Calculated properties

When I_Br in BrOYb [P4/nmm] (1-in-8 replacement) is calculated with r2SCAN+D3(BJ), the energy of substitution is 0.6 eV.
When Sb_Sn in Rh3Sn [Pm-3m] (1-in-8 replacement) is calculated with PET-OMat-S (machine-learned potential), the energy of substitution is -0.1 eV.
When Cu_Ni (14-fold site) in Al4Ni5Sc [P4/mmm] (1-in-20 replacement) is calculated with SevenNet-0 (machine-learned potential), the energy of substitution is 0.8 eV.
When In substituting for Cd (site 1 of 3) in Cd3ZnTe4 [Pm] (1 in 12) is calculated with r²SCAN (remark: doubtful), the energy of substitution is 1.0 eV.
When Bi_Te (next to 3 Au, 1 Sb and 2 Sn) in AuSbSnTe3 [P21/m] (1-in-12 replacement) is calculated with AM05 (remark: doubtful: it includes the strain energy of another functional's geometry), the energy of substitution is 0.5 eV.
We ran GGA-PBEsol on C substituting for N in RhCo3N [Pm-3m] (1 in 8) and found that its energy of substitution is 0.9 eV.
We ran GGA-PBEsol on Co substituting for Au in LaAuO3 [P21/m] (1 in 6) and found that its energy of substitution is -1.2 eV.
We ran WC on Ni_Ag in AgBaPdSr [F-43m] (1-in-8 replacement) (remark: doubtful: it includes the strain energy of another functional's geometry) and found that its energy of substitution is 1.2 eV.
When Sn_Ga in GaZnZr4 [I422] (1-in-4 replacement) is calculated with rev-vdW-DF2 (remark: doubtful: it includes the strain energy of another functional's geometry), the energy of substitution is 0.4 eV.
We ran HSE06 on Ba_La (8-fold site) in CuLa4O7 [C2/m] (1-in-12 replacement) (remark: doubtful: the cell isn't fully relaxed) and found that its energy of substitution is 3.5 eV.
We ran r2SCAN+rVV10 on Mn substituting for Ag in Ag2HgSnSe2Te2 [C2] (1 in 8) (remark: doubtful: it includes the strain energy of another functional's geometry) and found that its energy of substitution is -0.7 eV.
When a B substitutional on Zn (site 2 of 2) in Ta2Zn3O8 [C2/c] (1 out of 6) is calculated with r²SCAN, the energy of substitution is 1.2 eV.
When Sb_Rh in F6MgRh [R-3] (1-in-4 replacement) is calculated with HSE06 (remark: doubtful: it includes the strain energy of another functional's geometry), the energy of substitution is -4.0 eV.
When As substituting for O in KZn2BO3Br2 [R32] (1 in 12) is calculated with optB88-vdW (remark: doubtful: it includes the strain energy of another functional's geometry), the energy of substitution is 5.9 eV.
We ran rMS-RPBEl on O_N (next to 3 Nb and 3 V) in N5Nb3V2 [P-6m2] (1-in-20 replacement) (remark: doubtful: it includes the strain energy of another functional's geometry) and found that its energy of substitution is -1.4 eV.
When Co_Ni (12-fold site) in CeNi9Si2 [I41/amd] (1-in-18 replacement) is calculated with rMS-RPBEl (remark: doubtful: it includes the strain energy of another functional's geometry), the energy of substitution is 0.3 eV.